Formula	Symmetry	System	Theory	Result
HZO (HfZrO4)	#4	sodium replacing zirconium, alloy with an ordered atomic arrangement	r2SCAN	nearest-neighbour Na–O distance, charge state 0 2.07 Å; Na dopant offset from the lattice site at q = 0 0.28 Å; nearest-neighbour Na–O distance, charge state -2 2.18 Å; Na dopant offset from the lattice site at q = -2 0.07 Å
rutile GeO2	P42/mnm	Na on Ge's site	r2SCAN	nearest-neighbour Na–O distance, charge state -2 2.03 Å; Na dopant offset from the lattice site at q = -2 0.02 Å; nearest-neighbour Na–O distance, charge state -3 2.03 Å; Na dopant offset from the lattice site at q = -3 0.00 Å